Calculated properties

Q: What does r²SCAN+rVV10 give for the reaction [C5H7O2]* + Ru(tmm)(CO)3 → [C5H7O2]Ru(tmm)(CO)2* + CO (Ru(tmm)(CO)3 = tricarbonyl(trimethylenemethane)ruthenium) at a full inhibitor layer of acetylacetone (enol) (bound by Hacac → C5H7O2* + ½ H2; 2.5 per nm²) on clean (0001) surface of ruthenium (1.57 nm² cell)?
A: The Ru–O distance of the forming or breaking bond in the activated complex is 2.86 Å and the Ru–C distance of the forming or breaking bond in the activated complex is 2.87 Å.

Task: estimate the r2SCAN result for O interstitial in low-density amorphous InGaZnO4 (5.53 g/cm³) (at a site where it rests at charge 0 as a peroxide ion, with O bonded to Zn at 1.98 Å, In at 2.17 Å, and O bonded to Ga at 1.99 Å, Zn at 2.05 Å, In at 2.57 Å) (remark: a learned potential made the glass; not checked against measurements, and a related check on crystals missed; a single hole may be bound too weakly; one site in one model).
Answer: correlation energy U 0.01 eV

Q: What does transition-state theory on rev-vdW-DF2//r²SCAN+rVV10 give for the reaction O-[C3H9Si]* + RuCpEt(CO)2 → O-Ru(C5H5)(CO)2* + [C3H9Si]Et (RuCpEt(CO)2 = dicarbonyl(cyclopentadienyl)(ethyl)ruthenium) at a full inhibitor layer of (dimethylamino)trimethylsilane (bound by SiMe3(NMe2) + H* → SiC3H9* + C2H7N; 2.8 per nm²) on amorphous SiO2 with 4.1 OH per 100 Å² of surface (1.45 nm² cell, gas at 10 Pa) (remark: not checked against measurements; from a constrained structure, not a true saddle; one patch of a glass that a learned potential made; the slab has a lower form; with estimated vibrations)?
A: The log10 of the first-order rate constant for reaction of the adsorbed species, in s⁻¹, at 250 °C is -25.1.

Q: What does scalar-relativistic r²SCAN give for an isolated Y⁰–Au⁰ atom pair (lowest electronic state found, relative to the separate atoms) (remark: not checked against measurements)?
A: The V(r = 0.35 Å) is 10405.2 eV, the V(r = 0.4 Å) is 7167.7 eV, the V(r = 0.45 Å) is 5026.4 eV, the V(r = 0.5 Å) is 3566.8 eV, the V(r = 0.6 Å) is 1927.2 eV and the V(r = 0.7 Å) is 1122.0 eV.

Task: estimate the r²SCAN+rVV10 result for Pca2₁ HfO2 with 3.12% Y on cation sites and 1.56% F on anion sites (stress-free, one quasi-random Hf31YO63F cell, uniform polarization reversal with oxygen crossing the cation planes, through Pbcm).
Answer: average displacement of the anions with respect to the cations 0.695 Å and average effective charge carried by an anion during switching -2.01 e

Q: What does r2SCAN give for Si-substituted InP (F-43m, In-site dopant fraction 6.25%, dopant concentration 1.2×10²¹ cm⁻³) (periodic array of neutral dopants, at the undoped r2SCAN+rVV10 lattice) (remark: not checked against measurements; rough, as the carriers share unlike valleys)?
A: The average linear lattice strain if the cell were allowed to relax is -0.365 %, the linear lattice strain per unit dopant concentration is -2.98 Å³ and the theoretical lattice-strain contribution to the doping-induced band gap change is 0.064 eV.

Q: What does r2SCAN give for amorphous AlN with one added Ru atom (charge +3, mean over cells' lowest sites) (remark: a learned potential made the glass; charge or spin leaves the guest in some cells)?
A: The q_Bader(Ru) is 0.60 e and the net spin moment is 1 Bohr magnetons.

Q: What does PBE0-D3(BJ)//ωB97X-D3(BJ) give for the As⁻ + I channel of DEA to gaseous AsI (remark: not checked against measurements)?
A: The thermochemical threshold Eth(0 K) is 1.43 eV.

Task: estimate the rev-vdW-DF2 with HSE06 band edges result for a Ni dopant on a Ti site in tetragonal barium titanate (with the pure elements as reservoirs) (remark: the perfect host is probably unstable at 0 K; not checked against measurements).
Answer: formation energy (EF = Eg/2) 7.85 eV and q minimizing the formation energy E_f(q) at EF = Eg/2 above the VBM -2 e

Q: What does r2SCAN give for a defect pair of a substitutional N impurity and a F interstitial in alpha-germanium (at the measured lattice, charge 0) (remark: such values missed their lab check; one k-point can split like atoms by about 0.3 eV)?
A: The defect-induced change in the 2p binding energy of one germanium atom 4.9 Å from the center of the defect (initial-state model, relative to the perfect crystal) is -0.10 eV.

Q: What does rev-vdW-DF2 give for the reaction Co(iPr-dad)2(g) + 2 SiH4(g) → CoSi2(s) + 8/3 CH3CCH(g) + 2 CH3CN(g) + C2H4(g) + 2 HCN(g) + 26/3 H2(g) (iPr-dad: 1,4-diisopropyl-1,4-diazabutadiene) (remark: this method missed its lab check, putting depositions too far uphill)?
A: The electronic energy of reaction is 10.66 eV, the thermodynamic driving force as ΔG of reaction at 200 °C, each gas at 1 bar is -0.45 eV, the thermodynamic driving force as ΔG of reaction at 300 °C, each gas at 1 bar is -2.39 eV and the thermodynamic driving force as ΔG of reaction at 400 °C, each gas at 1 bar is -4.35 eV.

Task: estimate the r²SCAN ΔSCF result for an In atom (with a share of the trapped electrons; neighbours O at 2.14, 2.21 and 2.26 Å; nearest metal Ga at 3.13 Å; 1.3 Å from the defect) at an O vacancy (charge 0; the missing O was bonded to 2 In and 1 Zn; nearest metals In at 1.3 Å, In at 2.2 Å, Zn at 2.8 Å, Ga at 3.2 Å and In at 3.5 Å) in amorphous In-Ga-Zn oxide (In:Ga:Zn = 3:1:1) (remark: not checked against measurements; a learned potential made the glass; includes a lasting rearrangement of the glass).
Answer: In 3d chemical shift in binding energy, referenced to the average of all In sites in the defect-free film -0.19 eV